Computed values

Compound & Symmetry & Theory & Mean nearest-neighbour (NN) distance of gold for a coordination number of 10 [Å] & Mean nearest-neighbour (NN) distance of silver for a coordination number of 10 [Å] \\
\hline
Ca3Mg3Ag2Au4 & Cm & r²SCAN & 2.992 & 3.022 \\